Computed values

Ga replacing Si near the interface of SiO₂ on the polar GaN surfaces, 1.3 Å deep in a-SiO₂ on N-face GaN (0001̄), interface 2, 1 N + 3 O neighbours / DFT-HSE06 (remark: one site in one model; a metastable level; this method missed its lab check; includes rebonding) / vertical CTL from q = 0 to q = -1 with respect to the GaN VBM: 2.62 eV / ionic relaxation energy in charge state -1 after a vertical transition from charge state 0: 1.91 eV / mass-weighted structural difference between the equilibrium geometries in charge states 0 and -1: 10.8 amu^½ Å
interstitial H near the interface of Al2SiO5 on GaN(0001), 5.1 Å into the GaN from interface 2, the N face, (000-1), of GaN against Al2SiO5, bonded to 1 N at charge +1, bonded to 3 Ga at charge -1 / DFT-HSE06 (remark: one site in one model; one charge is only metastable; this method missed its lab check; includes rebonding) / vertical CTL from q = 0 to q = +1 with respect to the GaN VBM: 0.01 eV / ionic relaxation energy in charge state +1 after a vertical transition from charge state 0: 4.40 eV / mass-weighted structural difference between the equilibrium geometries in charge states +1 and 0: 9.8 amu^½ Å